Simulation summary

We ran r2SCAN+D4 on MnNi (P4/mmm, #123) and found that its formation enthalpy is -0.29 eV atom⁻¹.